crystal  symmetry  experiment  theory  remark  result
α-Mn2SiO4  -  refractive index = 1.807 (tephroite, natural mineral), size of the birefringence = 0.047 (tephroite, at 589 nm)  r²SCAN+U and HSE06  -  high-frequency dielectric constant 3.25; ionic contribution to the dielectric constant 6.37; refraction index 1.80; double refraction 0.041; normal-incidence reflectivity from ε_∞ 0.082; α_e 8.32 Å³ per formula unit
MnTaMoO6  P42nm  -  HSE06  -  high-frequency dielectric constant 6.22; refraction index 2.49; double refraction 0.101; normal-incidence reflectivity from ε_∞ 0.183; α_e 15.8 Å³ per formula unit
Ba4OCl6  P63mc  -  HSE06  -  high-frequency dielectric constant 2.94; refraction index 1.71; double refraction 0.003; normal-incidence reflectivity from ε_∞ 0.069; α_e 30.2 Å³ per formula unit
Sr2B2S5  No. 1  -  HSE06  -  high-frequency dielectric constant 3.83; refraction index 1.96; double refraction 0.304; normal-incidence reflectivity from ε_∞ 0.105; α_e 25.8 Å³ per formula unit
AlVO3  No. 2  -  HSE06  -  high-frequency dielectric constant 4.21; refraction index 2.05; double refraction 0.130; normal-incidence reflectivity from ε_∞ 0.119; α_e 5.76 Å³ per formula unit
TlCoCl3  No. 194  -  HSE06  -  high-frequency dielectric constant 3.71; refraction index 1.93; double refraction 0.025; normal-incidence reflectivity from ε_∞ 0.100; α_e 14.0 Å³ per formula unit
La3PtGa5O14  No. 150  -  HSE06  -  high-frequency dielectric constant 3.85; refraction index 1.96; double refraction 0.047; normal-incidence reflectivity from ε_∞ 0.106; α_e 35.4 Å³ per formula unit
MgAlO(AsO4)  No. 15  -  r²SCAN  has imaginary modes  high-frequency dielectric constant 2.99; refraction index 1.73; double refraction 0.045; normal-incidence reflectivity from ε_∞ 0.072; α_e 8.54 Å³ per formula unit; maximum polar LO phonon wavenumber 959 cm-1
C6H4MoN6O8Zn2  I-42m  -  HSE06  -  high-frequency dielectric constant 2.34; refraction index 1.53; double refraction 0.078; normal-incidence reflectivity from ε_∞ 0.044; α_e 31.8 Å³ per formula unit
SrScPO  No. 26  -  HSE06  -  high-frequency dielectric constant 5.18; refraction index 2.27; double refraction 0.246; normal-incidence reflectivity from ε_∞ 0.152; α_e 13.2 Å³ per formula unit
MgPdPt2O6  No. 65  -  HSE06  -  high-frequency dielectric constant 6.83; refraction index 2.61; double refraction 0.246; normal-incidence reflectivity from ε_∞ 0.199; α_e 17.5 Å³ per formula unit
MgAlO(PO4)  No. 14  -  r²SCAN  -  high-frequency dielectric constant 2.40; ionic contribution to the dielectric constant 2.79; refraction index 1.55; double refraction 0.024; normal-incidence reflectivity from ε_∞ 0.046; α_e 7.52 Å³ per formula unit
V3MoO6  No. 146  -  HSE06  -  high-frequency dielectric constant 6.54; refraction index 2.56; double refraction 0.139; normal-incidence reflectivity from ε_∞ 0.192; α_e 16.4 Å³ per formula unit
YPSe2S2  No. 2  -  r²SCAN and r²SCAN+rVV10  -  high-frequency dielectric constant 5.57; ionic contribution to the dielectric constant 3.06; refraction index 2.36; double refraction 0.338; normal-incidence reflectivity from ε_∞ 0.164; α_e 21.5 Å³ per formula unit
MgTi4O8  No. 1  -  HSE06  -  high-frequency dielectric constant 5.28; refraction index 2.30; double refraction 0.242; normal-incidence reflectivity from ε_∞ 0.155; α_e 22.0 Å³ per formula unit
Ba6TeS5  No. 12  -  r²SCAN and r²SCAN+rVV10  -  high-frequency dielectric constant 4.62; ionic contribution to the dielectric constant 8.71; refraction index 2.15; double refraction 0.002; normal-incidence reflectivity from ε_∞ 0.133; α_e 53.7 Å³ per formula unit